Task: estimate the CCSD(T)//ωB97X-D3(BJ) result for the gas-phase dissociative electron attachment e⁻ + EtC≡CEt → CH3CHCCCH2CH3⁻ + H (parent molecule: 3-hexyne) (remark: not checked against measurements).
Answer: thermochemical onset at 0 K 3.11 eV

Q: What does r²SCAN+rVV10 on r²SCAN geometries give for an interstitial Sb in p-OSG (SiCOH), CH3/Si = 2/3 (charge 0, mean over cells) (remark: not checked against measurements; the glass is a bond-switching model; charge or spin leaves the guest in some cells; a saddle is unconfirmed)?
A: The barrier to diffuse 10 Å from its lowest-energy site is 2.28 eV.

Task: estimate the DFT-PBEsol result for Zr5Pd9P7 (Amm2) (r2SCAN structure, axes a < c < b).
Answer: ballistic conductance per unit area across the (111) plane 0.146 ×10¹⁵ S/m²

Task: estimate the DFT-r2SCAN result for an O atom (bonded to 1 In, 2 Ga and 1 Zn; 3.33 Å from the defect) at interstitial H (charge -1; as a hydroxyl; nearest metals Ga at 2.4 Å, In at 2.5 Å, In at 2.8 Å, In at 3.2 Å and Zn at 3.3 Å) in a-InGaZnO4 (cooling rate 3 K/ps) (remark: not checked against measurements; a learned potential made the glass; it may ionize in a larger cell; metals trap two of the electrons, and in HSE06 such forms are almost never as stable as charge +1; includes a lasting rearrangement of the glass; without the cell's charged background, about 0.2 eV higher per unit of positive charge; with the core hole its sign may differ).
Answer: initial-state O 1s binding energy relative to the average for oxygen in the defect-free film 0.32 eV and defect-induced initial-state shift in the O 1s binding energy of the same atom -0.44 eV

Task: estimate the B2GP-PLYP-D3(BJ)//ωB97X-D3(BJ) result for the gas-phase dissociative electron attachment e⁻ + MnH(CO)3 → Mn(CO)3⁻ + H (remark: not checked against measurements; a ground state's spin is unsure; spin-contaminated).
Answer: thermochemical onset at 0 K 2.02 eV

Q: What does PBEsol on HSE06 geometries give for interstitial O next to interstitial O in 4H-SiC (P63mc) (4H polytype, charge +1, spin 1/2, about Cs symmetry, nucleus: Si with 1 O at 1.71 Å and 3 C at 1.84 to 1.86 Å, 2.53 Å from the atom with the most spin) (remark: this charge is never the stable one; the isotropic part lacks core polarization)?
A: The isotropic part of the ²⁹Si hyperfine tensor is -35.1 MHz and the ²⁹Si dipolar hyperfine coupling T (A∥ = a_iso + 2T) is -0.91 MHz.

Task: estimate the harmonic transition-state theory on rev-vdW-DF2 result for the reaction BC* → B* + C* on Si-terminated tetragonal WSi2(112) (remark: this method missed its lab check on barriers; the surface itself rearranges).
Answer: 200 °C forward rate constant, log10(k/s⁻¹) -5.9, 300 °C forward rate constant, log10(k/s⁻¹) -2.6 and 400 °C forward rate constant, log10(k/s⁻¹) -0.3

Task: estimate the rev-vdW-DF2 result for the elementary step SiH4(ads) + Br(ads) → SiH3(ads) + HBr(ads) on C54-TiSi2(111) with Si termination (remark: not checked against measurements; a pose with a barely broken bond is lower).
Answer: reaction energy with each species adsorbed separately 0.72 eV

Task: estimate the PBEsol on r²SCAN+rVV10 geometries result for an interstitial proton attached to O at the 180° domain wall lying in the (100) plane of the polar o-phase (Pca2₁) of Hf0.5Zr0.5O2 (with the tetragonal pattern reversed and the polar layers in register, cations ordered in planes that alternate along c, charge +1, defect at (0.25, 0.75, 0.25) of the non-polar parent's cell, 3-fold O site, one defect per 51 Å² of wall) (remark: not checked against measurements; uncorrected for its images' field, which can attract the wall).
Answer: defect binding energy at the domain wall, where positive values favour binding 0.335 eV and abs(ΔE) between the two domains 0.004 eV

Q: What does RPBE//rev-vdW-DF2 give for cyclo[CCHCH2CH2CHCHCHCH] adsorbed on Si-terminated IrSi(011) (axes b < a < c) (remark: the same calculation in rev-vdW-DF2 missed its lab check)?
A: The formation energy referenced to gas-phase CH4 and H2 is 10.62 eV.

Task: estimate the r²SCAN+rVV10 result for a t-HfO2 (101) slab in vacuum (P42/nmc, 6 cation layers) (indexed on a 3.6 × 3.6 × 5.2 Å cell, bare, doped with 2 Gd for Hf and 1 O vacancy per 45 Å² cell, dopants in the second cation layer) (remark: this method missed its lab check; the doped film is only metastable; the doped film is only metastable with the dopants in the middle).
Answer: energy of segregation from the middle of the film (negative if exothermic) -0.496 eV per Gd

Task: estimate the HSE06 on r²SCAN geometries result for GaN (P6_3mc) (wurtzite structure, in uniaxial strain normal to (11-20), lateral lattice held) (remark: on a coarse k-mesh that may miss the band edges).
Answer: E_g at the highest stress reached with r2SCAN 1.25 eV

Q: What does B3LYP-D4/C-PCM give for the fourth transition state in the aqueous cleavage of the Si-Ge bond of Si(GeH3)F2-GeH3 (a cluster model of SiGe) by F⁻ (3 further explicit waters, etchant at 1 mol/L, associative path; at this point: 2 H transfers)?
A: The Si–Ge distance to the leaving group is 6.036 angstrom and the magnitude of the imaginary wavenumber is 488 1/cm.

Q: What does DFT-HSE06 give for germanium-site aluminum in alpha-quartz GeO2 (in its lowest form at each charge) (remark: the supercell may bias an open shell's anisotropy; not checked against measurements)?
A: The strain derivative of the defect formation energy, dE_f/dε, for biaxial tension in the (001) plane, q = +1, E_F at the VBM is -8 meV/%, the strain sensitivity of the defect formation energy under [100] uniaxial tensile stress, signed minimum over orientations (q = +1, Fermi level at VBM) is -5 meV/% and the maximum strain derivative of the defect formation energy over orientations, uniaxial tension along [100], charge state +1, Fermi level at the VBM is 2 meV/%.

Q: What does transition-state theory on CCSD(T)//PBE0-D3(BJ) give for the gas-phase reaction Zn(OtBu)2 + H2O → Zn(OH)(OtBu) + tBuOH (remark: not checked against measurements; the saddle lies below the separated products; the reactants first form a complex; the barrier from the reactants' complex may be much higher)?
A: The lg(k′/s⁻¹) at 200 °C and 100 Pa coreactant partial pressure, pseudo-first-order is 4.5, the lg(k′/s⁻¹) at 300 °C and 100 Pa coreactant partial pressure, pseudo-first-order is 4.0 and the lg(k′/s⁻¹) at 400 °C and 100 Pa coreactant partial pressure, pseudo-first-order is 3.7.

Task: estimate the HSE06 ΔSCF on r²SCAN geometries result for a Zn atom (neighbours O at 1.92, 1.93, 1.99 and 2.01 Å; nearest metal Zn at 2.94 Å) in amorphous In-Ga-Zn oxide (In:Ga:Zn = 4:1:1) (defect-free, quenched sample 1) (remark: not checked against measurements; a learned potential made the glass).
Answer: Zn 2p BE shift vs. mean Zn BE of the defect-free film -0.18 eV